crystal & symmetry & case & functional & remark & result \\
\hline
YH2Cl & P6/mmm & Se substituting for Cl, 25% Se & DFT (r2SCAN) & doubtful & net spin moment of the cell 0.440 μB; largest spin moment on one atom 0.240 μB \\
(100) tetragonal La4Ag3Sn surface & I4/mmm, #139 & slab thickness = 5.4 Å & DFT (PBEsol) & - & density of states within about 0.2 eV of the Fermi level 1.374 states/eV per atom \\
orthorhombic Au3Cu2 & Immm, #71 & - & DFT (PBEsol) & - & density of states within about 0.2 eV of the Fermi level 0.278 states/eV per atom \\
tetragonal VTaO4 & I-4m2, #119 & nickel on the vanadium site (Ni_V), sublattice concentration 1/5 & DFT (PBEsol) & - & substitution energy 3.13 eV \\